At the optB88-vdW//rev-vdW-DF2 level, HCOOH(a) → HCO(a) + OH(a) on Mo(110) precovered with 1.7 × 10¹⁴ C6H6/cm² (slab cell with a surface area of 1.75 nm²) (remark: the same calculation in rev-vdW-DF2 missed its lab check on clean surfaces' barriers; the clean surface's cell may differ in width) shows a change in transition-state energy from the clean surface, with both energies relative to the gas of -0.11 eV.